Calculated properties

Ni3Zn2Al (Cmmm) by LDA -> mean density of states in a window of roughly ±0.2 eV centred on EF 0.487 states/eV per atom
trigonal Cd5HgS4Se2 (P3m1, No. 156) by Stillinger-Weber (force field) -> softest optical mode frequency at q = 0 (negative if unstable) 35.73 cm^-1
rhombohedral Ca2BiCl (R-3m, No. 166) by PBEsol+D3 (remark: doubtful: it includes the strain energy of another functional's geometry) -> enthalpy of formation -1.43 eV per atom
cubic ordered Cd0.75Hg0.25S (P-43m, No. 215) by PET-MAD-S 1.6 (machine-learned potential) (remark: without LO-TO splitting) -> highest optical phonon frequency at Γ 286 cm^-1